| Compound | Symmetry | System | Functional | Remark | Result |
|---|---|---|---|---|---|
| the aqueous cleavage of the Ge-S bond of GeH2(OH)-SGeH3 (a cluster model of GeS2) by water | - | 3 further explicit waters, in pure water, associative path | ωB97M-V/C-PCM//B3LYP-D4 | this method missed its lab check; the change with temperature is unreliable; rough, as its top isn't a saddle | log10(k<sub>Eyring</sub>/s⁻¹) per bond at 80 °C in pure water -2.0; log10(k<sub>Eyring</sub>/s⁻¹) per bond at 160 °C in pure water -0.9 |
| HCl-induced splitting of ScF<sub>2</sub>(H<sub>2</sub>O)-NHSc(OH)<sub>2</sub>(H<sub>2</sub>O) (ScN model cluster) at its Sc–N bond under aqueous conditions | - | microsolvated by 3 additional H2O, c(preassociated etchant) = 1 mol/L, entering ligand first adds to the metal center | ωB97M-V/SMD//B3LYP-D4 | this method missed its lab check; includes the metal's uptake of water; the metal may hold too few waters; forms with a further bridge, which can be much lower, were left out | ΔE<sub>elec</sub> of the reactant complex vs. separated reactants -207.0 kJ mol⁻¹; electronic energy of the Sc–Cl bond-forming first transition state with respect to the separated reactants -183.8 kJ mol⁻¹; ΔE<sub>el</sub> of the intermediate vs. separated reactants (scissile bond intact, new non-aqua ligand on the metal) -206.4 kJ mol⁻¹; electronic energy of TS2 (Sc-N bond cleavage and H transfer) relative to the separated reactants -148.7 kJ mol⁻¹; electronic energy of the product complex relative to the isolated reactants -255.8 kJ mol⁻¹ |
| H-doped perovskite SrZrO<sub>3</sub> (2 interstitial H, 1 Sr-site vacancy in 8 formula units) | - | lowest-energy configuration found, zero stress, space group Pm, pseudocubic axes with a ≤ b ≤ c | DFT (PBEsol) | the same calculation in PBEsol on the r2SCAN+rVV10 structure missed its lab check | a-axis high-frequency permittivity ε<sub>∞</sub> 4.58; optical dielectric constant along the b axis 4.59; high-frequency relative permittivity parallel to the c axis 4.38 |
| fluorinated α-Al<sub>2</sub>O<sub>3</sub>(0001) with 15.3 F/nm² | - | reaction Al(CF3COO)2* + F* + CF3COOH(g) → Al(CF3COO)3* + HF(g) at a top Al atom (originally bonded to 3 O and 3 F), A = 1.37 nm² per surface cell | r²SCAN+rVV10 | not checked against measurements; a state may be metastable | reaction energy for uptake of the ligand -0.44 eV |
| α-cristobalite SiO<sub>2</sub>(101) surface with 4.9 single silanol groups per nm² | - | band of the O-H stretch of weakly hydrogen-bonded OH bonded to Hf and Si (mixed with the O-H stretch of hydrogen-bonded OH bonded to Si; one mode per cell) at the reacting site after the step O-HfCl3* + HCOOH → O-HfCl2(O2CH)* + HCl (earlier: HfCl4 binds at O-H and loses Cl as HCl), A<sub>cell</sub> = 1.6 nm² | r²SCAN+rVV10 | not checked against measurements; the product may have lower forms | I<sub>IR</sub> per cell (E ⊥ surface) 42 km/mol |
| cubic Y<sub>2</sub>O<sub>3</sub> | - | complex formed by H in an interstitial position and substitutional Zr on the Y site, charge 0, C1 symmetry, local vibrational mode: the 3rd highest of 3 | PBEsol at r²SCAN's lattice | - | mode frequency (harmonic) 917 cm-1 |
| zinc-blende SiC | - | substitutional Fe on the Si site, 3C polytype, charge +1, spin 1/2, about D2d symmetry, nucleus: Fe with 4 C at 1.89 to 1.90 Å, part of the defect and with the most spin | DD-PBE0 on HSE06 geometries | the ground state is unsure; may be spin-contaminated | net unpaired spin inside the atomic Voronoi polyhedron 1.339 electrons |
| Hf | No. 194 | [10-10] tensile deformation with full transverse and shear relaxation | r2SCAN meta-GGA | past the first instability in r2SCAN | [-12-10] lateral strain at a longitudinal tensile strain of 7.5% -1.8 %; [-12-10] lateral strain at a longitudinal tensile strain of 10% -2.3 %; [-12-10] lateral strain at a longitudinal tensile strain of 12.5% -2.7 %; [-12-10] lateral strain at a longitudinal tensile strain of 15% -3.0 %; [-12-10] lateral strain at a longitudinal tensile strain of 17.5% -3.2 %; [-12-10] lateral strain at a longitudinal tensile strain of 20% -3.2 % |